binary-encounter-Bethe (BEB) theory on Hartree-Fock orbitals with an ωB97M-V threshold run on gaseous WCl3(NH2), name: amidotrichlorotungsten (remark: not checked against measurements; Hartree-Fock's electronic state may differ from DFT's) finished: total cross section for ionization by electron impact at 50 eV = 15.0 Å², total cross section for ionization by electron impact at 70 eV = 15.8 Å², total cross section for ionization by electron impact at 100 eV = 15.4 Å², total cross section for ionization by electron impact at 200 eV = 12.1 Å², total cross section for ionization by electron impact at 500 eV = 7.09 Å², total cross section for ionization by electron impact at 1000 eV = 4.29 Å²
binary-encounter-Bethe (BEB) theory on Hartree-Fock orbitals with an ωB97M-V threshold run on gaseous Co(CO)3, name: tricarbonylcobalt (remark: not checked against measurements; Hartree-Fock's electronic state may differ from DFT's) finished: total cross section for ionization by electron impact at 50 eV = 8.62 Å², total cross section for ionization by electron impact at 70 eV = 9.86 Å², total cross section for ionization by electron impact at 100 eV = 10.3 Å², total cross section for ionization by electron impact at 200 eV = 9.26 Å², total cross section for ionization by electron impact at 500 eV = 6.08 Å², total cross section for ionization by electron impact at 1000 eV = 3.87 Å²
binary-encounter-Bethe (BEB) theory on Hartree-Fock orbitals with an ωB97M-V threshold run on gaseous ZnMe, name: methylzinc (remark: not checked against measurements) finished: total cross section for ionization by electron impact at 50 eV = 6.30 Å², total cross section for ionization by electron impact at 70 eV = 6.50 Å², total cross section for ionization by electron impact at 100 eV = 6.26 Å², total cross section for ionization by electron impact at 200 eV = 5.09 Å², total cross section for ionization by electron impact at 500 eV = 3.21 Å², total cross section for ionization by electron impact at 1000 eV = 2.05 Å²
binary-encounter-Bethe (BEB) theory on Hartree-Fock orbitals with an ωB97M-V threshold run on gaseous Ni(dmap)2, name: bis(1-dimethylamino-2-propoxo)nickel (remark: not checked against measurements; Hartree-Fock's electronic state may differ from DFT's) finished: total cross section for ionization by electron impact at 50 eV = 30.8 Å², total cross section for ionization by electron impact at 70 eV = 34.0 Å², total cross section for ionization by electron impact at 100 eV = 34.4 Å², total cross section for ionization by electron impact at 200 eV = 29.0 Å², total cross section for ionization by electron impact at 500 eV = 17.9 Å², total cross section for ionization by electron impact at 1000 eV = 11.1 Å²